Calculated properties

α-cristobalite SiO2(101) with 4.9 F per nm², surface F atom (bonded to Si, and to Zr of the adsorbate; level with the adsorbate-free surface's top heavy atom) beside intact adsorbed ZrCl4, coverage 0.61 per nm²; r²SCAN+rVV10; length of the F–Si bond: 1.60 Å; bond length between surface F and adsorbate Zr: 2.58 Å